In-Ga-Zn oxide (amorphous, 3:1:2 metal atomic ratio), O atom (of a hydroxyl; neighbours In at 2.14 Å (which has 6 O), In at 2.19 Å (6 O); H at 0.979 Å; 0.98 Å from the defect) at interstitial H (charge -1; as a hydroxyl; nearest metals Zn at 2.2 Å, In at 2.4 Å, In at 2.6 Å, In at 2.7 Å and Ga at 3.0 Å) by LAK on r2SCAN geometries (remark: such values missed their lab check; a learned potential made the glass; metals trap two of the electrons, and in HSE06 such forms are almost never as stable as charge +1; the sign means little, as η is near 1) → nuclear quadrupole coupling constant C_Q of ¹⁷O -5.97 MHz, asymmetry parameter η of the electric field gradient tensor 0.78
glassy InGaZnO4, O atom (bonded to 2 Ga and 1 Zn; 3.28 Å from the defect) at an O vacancy holding one H (charge -1; as H on metal; the missing O was bonded to 1 Ga and 2 Zn; nearest metals Ga at 1.8 Å, Zn at 2.1 Å, In at 2.5 Å, Zn at 3.0 Å and Zn at 3.4 Å) by LAK on r2SCAN geometries (remark: such values missed their lab check; a learned potential made the glass; metals trap two of the electrons, and in HSE06 such forms are almost never as stable as charge +1; includes a lasting rearrangement of the glass) → nuclear quadrupole coupling constant C_Q of ¹⁷O 4.45 MHz
In-Ga-Zn oxide (amorphous, 1:1:4 metal atomic ratio), O atom (bonded to 1 Ga and 2 Zn; 4.00 Å from the defect) at an O vacancy (charge +2; the missing O was bonded to 4 Zn; nearest metals Zn at 2.0 Å, Zn at 2.1 Å, Zn at 2.2 Å, Zn at 2.8 Å and Zn at 3.3 Å) by DFT-r2SCAN (remark: such values missed their lab check; a learned potential made the glass) → nuclear quadrupole coupling constant C_Q of ¹⁷O 3.97 MHz, asymmetry parameter η of the electric field gradient tensor 0.82
In-Ga-Zn oxide (amorphous, 2:1:1 metal atomic ratio), O atom (bonded to 2 In, 1 Ga and 1 Zn; to 3 In and 1 Ga without the defect; 3.70 Å from the defect) at an O vacancy holding one H (charge -1; as H on metal; the missing O was bonded to 3 In and 1 Zn; nearest metals In at 2.0 Å, In at 2.1 Å, Zn at 2.3 Å, In at 2.5 Å and Zn at 3.3 Å) by HSE06 on r2SCAN geometries (remark: such values missed their lab check; a learned potential made the glass; it may ionize in a larger cell; metals trap two of the electrons, and in HSE06 such forms are almost never as stable as charge +1; includes a lasting rearrangement of the glass) → nuclear quadrupole coupling constant C_Q of ¹⁷O 2.54 MHz
In-Ga-Zn oxide (amorphous, 1:2:1 metal atomic ratio), O atom (bonded to 2 In, 1 Ga and 1 Zn at 1.86 to 2.24 Å), defect-free, melt-quenched sample 2 by LAK on r2SCAN geometries (remark: such values missed their lab check; a learned potential made the glass; the sign means little, as η is near 1) → nuclear quadrupole coupling constant C_Q of ¹⁷O 2.46 MHz
In-Ga-Zn oxide (amorphous, 1:1:2 metal atomic ratio), O atom (bonded to 2 In, 1 Ga and 1 Zn at 1.99 to 2.20 Å), defect-free, melt-quenched sample 6 by HSE06 on r2SCAN geometries (remark: such values missed their lab check; a learned potential made the glass) → nuclear quadrupole coupling constant C_Q of ¹⁷O -2.86 MHz
In-Ga-Zn oxide (amorphous, 1:3:2 metal atomic ratio), O atom (bonded to 1 Ga and 3 Zn; to 1 Ga and 2 Zn without the defect; 3.19 Å from the defect) at interstitial H (charge -1; as H on metal; nearest metals Ga at 1.6 Å, Ga at 2.4 Å, Zn at 2.4 Å, Ga at 2.8 Å and Zn at 2.9 Å) by LAK on r2SCAN geometries (remark: such values missed their lab check; a learned potential made the glass; usually not the lowest form at this charge; includes a lasting rearrangement of the glass) → nuclear quadrupole coupling constant C_Q of ¹⁷O 3.27 MHz
amorphous In-Ga oxide (In:Ga = 3:1), O atom (bonded to 3 In; 3.14 Å from the defect) at an O vacancy holding two H (charge +2; as one H on metal and a hydroxyl; the missing O was bonded to 1 In and 2 Ga; nearest metals Ga at 1.7 Å, Ga at 2.2 Å, In at 2.4 Å, In at 3.2 Å and Ga at 3.4 Å) by HSE06 on r2SCAN geometries (remark: such values missed their lab check; a learned potential made the glass; includes a lasting rearrangement of the glass) → nuclear quadrupole coupling constant C_Q of ¹⁷O 6.46 MHz
glassy Ga2O3, O atom (bonded to 3 Ga; 3.98 Å from the defect) at an O vacancy holding one H (charge -1; as H on metal; the missing O was bonded to 3 Ga; nearest metals Ga at 1.7 Å, Ga at 1.9 Å, Ga at 2.2 Å, Ga at 2.7 Å and Ga at 3.2 Å) by LAK on r2SCAN geometries (remark: such values missed their lab check; a learned potential made the glass; metals trap two of the electrons, and in HSE06 such forms are almost never as stable as charge +1) → nuclear quadrupole coupling constant C_Q of ¹⁷O 4.17 MHz
In-Ga-Zn oxide (amorphous, 1:3:6 metal atomic ratio), O atom (bonded to 2 In and 1 Ga; 3.61 Å from the defect) at interstitial H (charge -1; as a hydroxyl; nearest metals Zn at 2.5 Å, Zn at 2.6 Å, In at 2.7 Å, Ga at 3.0 Å and Zn at 3.0 Å) by DFT-r2SCAN (remark: such values missed their lab check; a learned potential made the glass; it may ionize in a larger cell; metals trap two of the electrons, and in HSE06 such forms are almost never as stable as charge +1; includes a lasting rearrangement of the glass) → nuclear quadrupole coupling constant C_Q of ¹⁷O 5.55 MHz, asymmetry parameter η of the electric field gradient tensor 0.48
In-Ga-Zn oxide (amorphous, 2:1:2 metal atomic ratio), O atom (bonded to 2 In and 2 Zn; 3.60 Å from the defect) at interstitial H (charge +1; as a hydroxyl; nearest metals Zn at 2.5 Å, Zn at 2.6 Å, In at 2.8 Å, Zn at 2.9 Å and Zn at 3.0 Å) by LAK on r2SCAN geometries (remark: such values missed their lab check; a learned potential made the glass) → nuclear quadrupole coupling constant C_Q of ¹⁷O -1.72 MHz
In-Ga-Zn oxide (amorphous, 4:1:1 metal atomic ratio), O atom (bonded to 4 In; 3.41 Å from the defect) at interstitial H (charge +1; as a hydroxyl; nearest metals In at 2.3 Å, In at 2.6 Å, Zn at 2.6 Å, In at 2.6 Å and In at 2.8 Å) by DFT-r2SCAN (remark: such values missed their lab check; a learned potential made the glass) → nuclear quadrupole coupling constant C_Q of ¹⁷O 2.17 MHz, asymmetry parameter η of the electric field gradient tensor 0.29
In-Ga-Zn oxide (amorphous, 10:1:1 metal atomic ratio), O atom (bonded to 2 In and 1 Ga; 3.94 Å from the defect) at an O vacancy holding one H (charge -1; as H on metal; the missing O was bonded to 3 In; nearest metals In at 2.1 Å, In at 2.2 Å, In at 2.3 Å, In at 2.6 Å and In at 3.6 Å) by HSE06 on r2SCAN geometries (remark: such values missed their lab check; a learned potential made the glass; it may ionize in a larger cell; metals trap two of the electrons, and in HSE06 such forms are almost never as stable as charge +1) → nuclear quadrupole coupling constant C_Q of ¹⁷O 5.25 MHz
amorphous In2O3, O atom (bonded to 4 In at 2.13 to 2.29 Å), defect-free, quenched sample 1 by DFT-r2SCAN (remark: such values missed their lab check; a learned potential made the glass) → nuclear quadrupole coupling constant C_Q of ¹⁷O 2.56 MHz, asymmetry parameter η of the electric field gradient tensor 0.37
amorphous In-Ga-Zn oxide (In:Ga:Zn = 4:2:3), O atom (bonded to 1 In, 1 Ga and 1 Zn; 4.00 Å from the defect) at interstitial H (charge -1; as a hydroxyl; nearest metals In at 2.3 Å, In at 2.5 Å, Zn at 2.5 Å, In at 2.6 Å and In at 2.8 Å) by LAK on r2SCAN geometries (remark: such values missed their lab check; a learned potential made the glass; metals trap two of the electrons, and in HSE06 such forms are almost never as stable as charge +1) → nuclear quadrupole coupling constant C_Q of ¹⁷O 4.41 MHz
In-Ga-Zn oxide (amorphous, 5:1:6 metal atomic ratio), O atom (bonded to 2 In and 1 Zn; 2.86 Å from the defect) at interstitial H (charge -1; as a hydroxyl; nearest metals In at 2.6 Å, Zn at 2.6 Å, In at 2.7 Å, Zn at 2.7 Å and In at 2.8 Å) by HSE06 on r2SCAN geometries (remark: such values missed their lab check; a learned potential made the glass; the structure isn't a minimum in HSE06; it may ionize in a larger cell; metals trap two of the electrons, and in HSE06 such forms are almost never as stable as charge +1) → nuclear quadrupole coupling constant C_Q of ¹⁷O 4.86 MHz
amorphous In-Ga-Zn oxide (In:Ga:Zn = 5:1:3), O atom (bonded to 3 In and 1 Ga; 3.37 Å from the defect) at interstitial H (charge -1; as a hydroxyl; nearest metals Zn at 2.6 Å, In at 2.8 Å, In at 2.9 Å, In at 3.1 Å and In at 3.1 Å) by DFT-r2SCAN (remark: such values missed their lab check; a learned potential made the glass; metals trap two of the electrons, and in HSE06 such forms are almost never as stable as charge +1; includes a lasting rearrangement of the glass; the sign means little, as η is near 1) → nuclear quadrupole coupling constant C_Q of ¹⁷O 3.08 MHz, asymmetry parameter η of the electric field gradient tensor 0.95
amorphous InZnO_x (In/Zn = 1/5), O atom (bonded to 1 In and 3 Zn; 3.45 Å from the defect) at interstitial H (charge +1; as a hydroxyl; nearest metals Zn at 2.4 Å, Zn at 2.5 Å, Zn at 2.6 Å, Zn at 2.6 Å and Zn at 2.7 Å) by HSE06 on r2SCAN geometries (remark: such values missed their lab check; a learned potential made the glass; includes a lasting rearrangement of the glass) → nuclear quadrupole coupling constant C_Q of ¹⁷O 2.17 MHz
amorphous In-Zn oxide (In:Zn = 1:1), O atom (bonded to 2 In and 1 Zn; 2.96 Å from the defect) at interstitial H (charge -1; as H on metal; nearest metals In at 1.8 Å, Zn at 2.3 Å, Zn at 2.6 Å, Zn at 2.7 Å and In at 3.2 Å) by DFT-r2SCAN (remark: such values missed their lab check; a learned potential made the glass; usually not the lowest form at this charge) → nuclear quadrupole coupling constant C_Q of ¹⁷O 2.61 MHz, asymmetry parameter η of the electric field gradient tensor 0.37
amorphous InZnO_x (In/Zn = 2/1), O atom (bonded to 4 In; 3.86 Å from the defect) at an O vacancy (charge 0; the missing O was bonded to 2 In and 2 Zn; nearest metals In at 1.7 Å, Zn at 2.2 Å, In at 2.4 Å, Zn at 2.6 Å and Zn at 3.3 Å) by HSE06 on r2SCAN geometries (remark: such values missed their lab check; a learned potential made the glass) → nuclear quadrupole coupling constant C_Q of ¹⁷O 3.71 MHz
In-Ga-Zn oxide (amorphous, 2:1:3 metal atomic ratio), O atom (bonded to 1 In, 1 Ga and 1 Zn; 3.67 Å from the defect) at an O vacancy (charge 0; the missing O was bonded to 2 In, 1 Ga and 1 Zn; nearest metals Ga at 1.7 Å, In at 2.1 Å, In at 2.4 Å, Zn at 2.7 Å and Zn at 2.9 Å) by DFT-r2SCAN (remark: such values missed their lab check; a learned potential made the glass; it may ionize in a larger cell) → nuclear quadrupole coupling constant C_Q of ¹⁷O 3.87 MHz, asymmetry parameter η of the electric field gradient tensor 0.87
amorphous InZnO_x (In/Zn = 5/1), O atom (bonded to 4 In; 3.13 Å from the defect) at interstitial H (charge -1; as H on metal; nearest metals In at 2.0 Å, In at 2.0 Å, In at 2.7 Å, In at 3.1 Å and In at 3.2 Å) by LAK on r2SCAN geometries (remark: such values missed their lab check; a learned potential made the glass; usually not the lowest form at this charge; includes a lasting rearrangement of the glass) → nuclear quadrupole coupling constant C_Q of ¹⁷O -1.57 MHz